Calculated properties

The (102) surface of CdBeTe2 [I-42d] was studied in r²SCAN+rVV10, where its IP equals 5.55 eV. Within r2SCAN, willemite-type Zn2GeO4 (21-31) is found to have an IP of 6.79 eV. The (01-12) surface of LiBO2 [R-3m] was studied in r2SCAN, where its IP equals 7.37 eV. Within r2SCAN, rhombohedral Lu6MoO12 (0001) [R-3, no. 148] is found to have an IP of 6.04 eV. The (0001) surface of alpha-Al2O3 [R-3c] was studied in r2SCAN, where its IP equals 6.63 eV. Within r²SCAN+rVV10, Tl5SrTiVS8 (100) [P21, no. 4] is found to have an IP of 5.59 eV. LiZn2GaO4 (101) [I-42m, no. 121] was studied in r2SCAN, where its IP equals 5.81 eV. C10H17 (-111) [P-1, no. 2] was studied in r²SCAN+rVV10, where its IP equals 4.98 eV. Within r²SCAN+rVV10, GeS2 (001) [P42/nmc, no. 137] is found to have an IP of 5.94 eV. The (001) surface of Te3SeO8 [P-1] was studied in r²SCAN+rVV10, where its IP equals 6.37 eV. Within r2SCAN, the (11-20) surface of ZnBe4Se5 [R3m] is found to have an IP of 6.01 eV. The (112) surface of La2ZnSnO6 [P21/c] was studied in r2SCAN, where its IP equals 6.05 eV. Within r2SCAN, Be2SeS (102) [I-42d, no. 122] is found to have an IP of 6.48 eV. Within r²SCAN+rVV10, KNaSi2O5 (010) [P21/c, no. 14] is found to have an IP of 5.68 eV. Si2Te3 (001) [C2/m, no. 12] was studied in r2SCAN, where its IP equals 5.60 eV. X2-Y2SiO5 (20-1) was studied in r2SCAN, where its IP equals 6.56 eV. Within r²SCAN+rVV10, the (100) surface of NaLiCa4Sb2O2 [P4/mmm] is found to have an IP of 2.31 eV. MnRh2O4 (001) [Pnma, no. 62] was studied in r²SCAN+U, where its IP equals 5.05 eV. Within r2SCAN, Mg4Zr13O30 (120) [P-1, no. 2] is found to have an IP of 6.75 eV. Within r²SCAN+U, the (10-14) surface of NiGe(BO3)2 [R-3] is found to have an IP of 7.39 eV. The (40-1) surface of OF [C2] was studied in r²SCAN+rVV10, where its IP equals 9.55 eV. Within r2SCAN, Ca2Pb3O8 (001) [C2/m, no. 12] is found to have an IP of 6.91 eV. Within r2SCAN, the (101) surface of SrFe2OS2 [Pmmn] is found to have an IP of 3.67 eV. ZrSnO3 (0001) [R-3, no. 148] was studied in r²SCAN+rVV10, where its IP equals 5.28 eV. pyrite FeSe2 (100) (ISPIN = 1) was studied in LDA, where its IP equals 5.03 eV. WO3 (100) [P2, no. 3] was studied in r2SCAN, where its IP equals 8.21 eV. Within r2SCAN, the (100) surface of GdBiFe2O6 [Pmc21] is found to have an IP of 4.92 eV. LaScSi2O4N2 (110) [C2/c, no. 15] was studied in r2SCAN, where its IP equals 5.92 eV. Hf3Be2C4 (100) [C2/c, no. 15] was studied in r2SCAN, where its IP equals 4.20 eV. Within r²SCAN+rVV10, InSe2 (001) [C2/m, no. 12] is found to have an IP of 5.90 eV. Within r²SCAN+rVV10, zinc-blende BeS (110) is found to have an IP of 6.74 eV. ZnSnO2 (100) [Pbca, no. 61] was studied in r2SCAN, where its IP equals 5.65 eV.